Computed values

compound & symmetry & system & theory & remark & result \\
\hline
low-k organosilicate glass (SiCOH) with a 1:1 CH3:Si ratio (Si₂₂C₂₂O₃₃H₆₆ supercell) & - & one CO2 molecule, lowest-energy solute site in one amorphous cell, centred 1.25 Å from the nearest atom of the solute-free host, minimum solute–host separation r(O–H) = 2.53 Å & PBE0-D3(BJ) on r²SCAN+rVV10 geometries & not checked against measurements; the glass is a bond-switching model & incorporation energy E_inc (free-gas reference, negative means bound) -0.34 eV \\
reaction CH3* → CH2* + H* on Al-terminated RuAl(100) precovered with 5.6 CH3 per nm² & - & 1.07 nm² surface supercell & r²SCAN+rVV10//rev-vdW-DF2 & not checked against measurements; the layer rearranges into a higher form than its reference, and a lower one may exist & reaction energy for separately adsorbed reactants and products 0.69 eV \\
electron-impact ion-pair formation from gas-phase WF₃Cl₂ giving WF₃Cl⁺ and Cl⁻ & - & - & r²SCAN-D4//ωB97X-D3(BJ) & not checked against measurements & Eth (thermochemical, 0 K) 8.35 eV \\
gas-phase ion-pair formation e⁻ + NiCl2(OMe2) → NiCl(OMe2)⁺ + Cl⁻ + e⁻ & - & - & PBE0-D3(BJ)//ωB97X-D3(BJ) & not checked against measurements & Eth (thermochemical, 0 K) 7.40 eV \\
(001) face of germanium (2×1 structure, rest of the surface covered with H) & - & band of the antisymmetric Si-H stretch of SiH3 bonded to Ge (4 modes per cell) at the reacting site after the step Si2H6(g) → SiH3* + SiH3* (at the two atoms of one dimer (bare Ge and bare Ge)), 2.6 nm² supercell & rev-vdW-DF2 & the product may have lower forms & intensity-weighted harmonic frequency ΣI_iω_i/ΣI_i 2145 cm-1 \\
adsorbate-free monoclinic HfO₂(-111) & - & one impact of a neutral 25 eV Cl atom, incident at 90° to the surface plane, undeflected path 0.80 Å from O and 1.59 Å from Hf, respectively 1.2 and 1.2 Å beneath the highest host atom, depth positive below that atom, target temperature 0 K & r²SCAN molecular dynamics & one trajectory, not a mean & ΔPE at 31.2 fs 12.62 eV; ΔPE at 40.4 fs 8.19 eV; ΔPE at 90.2 fs 13.35 eV; ΔPE at 116.6 fs 14.00 eV; ΔPE at 140.2 fs 12.83 eV; ΔPE at 203.8 fs 11.97 eV \\
dissociative electron attachment to gas-phase MnBr(CO) yielding Mn(CO)⁻ + Br & - & - & CCSD(T)//ωB97X-D3(BJ) & not checked against measurements; spin-contaminated & Eth (thermochemical, 0 K) 3.11 eV \\
Ir & Fm-3m, #225 & free-standing 1.33 nm thick (111) film, 6 atomic layers thick, [10-1] transport direction, T = 300 K & RPBE on rescaled r²SCAN geometries & not checked against measurements & Sharvin conductance per unit width with EF shifted by -0.2 eV 31.6 G₀/nm; Sharvin conductance per unit width with EF shifted by -0.1 eV 31.3 G₀/nm; Sharvin conductance per unit width with EF shifted by +0.1 eV 31.3 G₀/nm; Sharvin conductance per unit width with EF shifted by +0.2 eV 29.0 G₀/nm \\
MoSi₂ & I4/mmm, #139 & point defect Ga_Si & LAK + defect scattering theory & not checked against measurements; only the initial slope, as a whole at.% may add far less; may not be converged with the cell's size & direction-averaged residual resistivity per atomic percent in the dilute limit 19.0 μΩ cm per at.% \\
hydrogenated amorphous silicon carbide (SiC:H) with 42% H (modelled as Si40C44H60) & - & reaction Si-H + NH3 → Si-NH2 + H2 of one molecule with one Si-H bond, at one 1.5 Å bond picked for a low product, with the attacked Si bonded to 1 H and 3 C, and the leaving H to 1 Si & rev-vdW-DF2 on r²SCAN+rVV10 geometries & not checked against measurements; the glass is a bond-switching model; other bonds change too & relative energy ΔE of the reactant complex (free gas + empty glass = 0) 0.67 eV \\
amorphous In2O3 & - & O atom (neighbours In at 2.08 Å (which has 5 O), In at 2.14 Å (6 O), In at 2.18 Å (6 O), In at 2.41 Å (6 O)), defect-free, quenched sample 1 & r²SCAN & not checked against measurements; a learned potential made the glass & O 1s binding energy shift without final-state effects, relative to the O average in the defect-free film 0.79 eV \\
gas-phase ion-pair formation e⁻ + Si(OMe)(OEt) → Si(OEt)⁺ + OCH3⁻ + e⁻ & - & - & ωB97M-V//ωB97X-D3(BJ) & not checked against measurements & Eth (thermochemical, 0 K) 9.23 eV \\
InAs & - & point defect Si_In, charge state +1, free-carrier scattering neglected, defect concentration 1 × 10²⁰ cm⁻³ & PBEsol (partly with r²SCAN force constants) + T-matrix and Boltzmann transport & the same calculation in r2SCAN missed its lab check on dopants that give free carriers; the defect's scattering is probably a little low; the host's gap nearly or wholly closes in this functional & κL (300 K, defect IFC perturbation only) 16.5 W m-1 K-1 \\
ordered Hf₀.₅Zr₀.₅O₂ & Pc, #7 & V_Zr-Hᵢ pair, orthorhombic (polar), alternately stacked (001) planes of Hf and Zr, defect charge -1, C1 point symmetry & HSE06 at r²SCAN's lattice & - & hydrogen–oxygen bond distance in the defect center 0.972 angstrom; H···A distance (A = nearest acceptor faced by the defect H, here O) 2.11 angstrom; oxygen–oxygen bond distance in the defect centre 1.454 angstrom \\
the gas-phase dissociation iPrCp → C5H4 (SMILES [C]1C=CC=C1) + iPr & - & parent molecule: isopropylcyclopentadienyl radical & r²SCAN-D4//ωB97X-D3(BJ) & not checked against measurements & bond cleavage energy at 0 K 3.99 eV \\
single Fe adatom on monolayer MoS₂ & - & no reaction with the surface & rev-vdW-DF2 & the same calculation in r2SCAN+rVV10 missed its lab check & single-atom adsorption strength relative to the gas-phase atom (higher = more strongly bound) 2.28 eV \\